Calculated properties

| Formula | Space group | Case | Theory | Volume [Å³/atom] |
|---|---|---|---|---|
| Ga2Ru | Fddd, No. 70 | +2% equibiaxial strain in (100) | r2SCAN | 14.4 |
| Mg2InRu3Ir3Sn3 | Imm2 | - | PBEsol | 15.7 |